PtS2, point defect Al_Pt in a sheet, 25% Al by DFT (PBE) => vacuum work function 6.4 eV